First-principles data

| Compound | Space group | Case | expt. | Theory | E_vac − EF [eV] |
|---|---|---|---|---|---|
| AlB2-type MgB2 | - | (10-13) face | - | r2SCAN meta-GGA | 4.4 |
| monoclinic MnB4 | #14 | (100) face, non-spin-polarized | - | DFT-LDA | 4.9 |
| CuGe2 | Fm-3m | (110) surface | - | r2SCAN meta-GGA | 4.7 |
| HgZn10Tl | I41/amd | (110) surface | - | GGA-PBEsol | 4.2 |
| SrCu2Si2 | I4/mmm | (101) surface | - | r2SCAN meta-GGA | 2.3 |
| cubic Rh2Zr2O7 | #227 | (211) face | - | r2SCAN meta-GGA | 5.0 |
| triclinic Co2Ni13 | #2 | (03-1) face | - | r2SCAN meta-GGA | 4.9 |
| W6Mo | R-3m | (10-17) surface | - | r²SCAN+D4 | 4.8 |
| hexagonal ZrPd2Be3 | #191 | (21-31) face | - | r²SCAN+rVV10 | 4.3 |
| cubic Ag6Ge4Si6P12S | #217 | (110) face | - | r2SCAN meta-GGA | 5.2 |
| full-Heusler Fe2TaGa | - | (331) face | - | r2SCAN meta-GGA | 4.2 |
| orthorhombic PtGa | #62 | (013) face | - | r2SCAN meta-GGA | 4.5 |
| Po5Te4I | C2/m | (10-1) surface | - | r²SCAN+rVV10 | 4.8 |
| orthorhombic La12Ni5Bi | #71 | (011) face, non-spin-polarized | - | r2SCAN meta-GGA | 2.9 |
| tetragonal La2YMg2 | #139 | (001) face | - | GGA-PBEsol | 2.7 |
| tetragonal Ru4AlGe3 | #123 | (001) face | - | r2SCAN meta-GGA | 4.6 |
| rhombohedral Ge2Te3 | #166 | (01-18) face | - | r²SCAN+rVV10 | 5.0 |
| monoclinic K2Cu3Se3 | #12 | (102) face | - | r²SCAN+rVV10 | 3.9 |
| orthorhombic ScPtAl | #62 | (210) face | - | r2SCAN meta-GGA | 4.0 |
| hexagonal DyAlB4 | #191 | (11-24) face | - | r2SCAN meta-GGA | 3.5 |
| tetragonal Ta7Mo2Ga3 | #131 | (213) face | - | r2SCAN meta-GGA | 4.1 |
| tetragonal LuNi2B2C | #139 | (110) face, non-spin-polarized | - | r2SCAN meta-GGA | 3.9 |
| tetragonal Sr3Hg2H4 | #139 | (107) face | - | r2SCAN meta-GGA | 2.8 |
| YNbB4 | P6/mmm | (10-12) surface | - | r2SCAN meta-GGA | 3.7 |
| cubic Mo6IrGe | #200 | (312) face | - | r2SCAN meta-GGA | 4.1 |
| orthorhombic Sr2CaGa8 | #71 | (110) face | - | r2SCAN meta-GGA | 3.6 |
| TiOsIr2 | P4/mmm | (111) surface | - | r2SCAN meta-GGA | 5.0 |
| hexagonal LaS | #194 | (20-21) face | LaS (phase not stated): work function = 3.73 eV (1500 K, thermionic emission) | r2SCAN meta-GGA | 3.0 |
| orthorhombic AgCd3 | #59 | (010) face | - | r2SCAN meta-GGA | 4.3 |
| Mg5Hg2Ga | I4/mcm | (111) surface | - | r2SCAN meta-GGA | 3.8 |
| monoclinic HfZrO | #14 | (110) face | - | r2SCAN meta-GGA | 3.2 |
| InNb3S6 | P-62m | (0001) surface | - | r2SCAN meta-GGA | 4.7 |